Calculated properties

| compound | case | method | remark | result |
|---|---|---|---|---|
| cubic O3Sb2 | +1% biaxial strain in (001), no Poisson relaxation | LDA | doubtful | harmonic average of the effective mass of holes over crystal directions 1.854 m_0 |
| ordered MoS0.5Se1.5 | free-standing 2D crystal, uniaxial strain of +1% in the sheet plane, transverse to the shortest primitive vector | Stillinger-Weber (force field) | - | elastic strain energy 0.946 meV per atom; 2D uniaxial stress σ (positive in tension) 0.984 N/m |